Crystal, System, Functional, Remark, C_Q(⁶⁷Zn) [MHz]
low-density a-InGaZnO4 (ρ = 5.53 g/cm³), "Zn atom (bonded to 4 O; 3.90 Å from the defect) at an O vacancy (charge 0; the missing O was bonded to 2 In and 1 Ga; nearest metals Ga at 1.2 Å, In at 1.8 Å, In at 2.6 Å, Ga at 3.3 Å and Zn at 3.6 Å)", HSE06 on r2SCAN geometries, such values missed their lab check; a learned potential made the glass, 14.7